{"compound": "cubic Pd4In3Ca", "space_group": "Im-3m, #229", "method": "r2SCAN", "formation energy [eV per atom]": -0.62}
{"compound": "tetragonal Pt2MnTi", "space_group": "I4/mmm, #139", "method": "r2SCAN", "formation energy [eV per atom]": -0.88}
{"compound": "LaRu2Al2", "space_group": "I4/mmm", "method": "HSE06", "formation energy [eV per atom]": -0.62}
{"compound": "tetragonal ZnBaGe3", "space_group": "I4mm, #107", "method": "MACE-MPA-0 (machine-learned potential)", "formation energy [eV per atom]": -0.32}
{"compound": "NiCu5", "space_group": "P-6m2", "method": "vdW-DF-cx", "formation energy [eV per atom]": 0.01}
{"compound": "cubic ZnCaRb2F6", "space_group": "Fm-3m, #225", "method": "SCAN", "remark": "doubtful: it includes the strain energy of another functional's geometry", "formation energy [eV per atom]": -3.29}
{"compound": "CdSn4Te5", "space_group": "I4/mmm", "method": "PET-OMat-S (machine-learned potential)", "formation energy [eV per atom]": -0.29}
{"compound": "orthorhombic W6TiHf", "space_group": "Cmmm, #65", "method": "MACE-MPA-0 (machine-learned potential)", "formation energy [eV per atom]": 0.01}
{"compound": "tetragonal V4Ta3Hf5", "space_group": "I4mm, #107", "method": "PBEsol", "formation energy [eV per atom]": 0.12}
{"compound": "hexagonal LiRbTe", "space_group": "P-6m2, #187", "method": "RPA@r2SCAN", "remark": "doubtful: it includes the strain energy of another functional's geometry", "formation energy [eV per atom]": -1.22}
{"compound": "triclinic SiCO4", "space_group": "P1, #1", "method": "r2SCAN", "formation energy [eV per atom]": -1.91}
{"compound": "rhombohedral AlCo3Ti2", "space_group": "R-3m, #166", "method": "RPA@r2SCAN", "formation energy [eV per atom]": -0.32}